Calculated properties

MgZnHfO4 (P4122) by r2SCAN+rVV10 → average volume per atom 11.5 Å³ per atom
GaAsSe (R-3m) by HSE06 → computed minimum vertical gap between the valence and conduction bands 1.28 eV, computed SOC-corrected band gap 1.25 eV